First-principles data

SnSi4C5 (P3m1), +3% uniaxial strain along [11-20]
functional: HSE06@PBE
theoretical smallest direct gap: 3.505 eV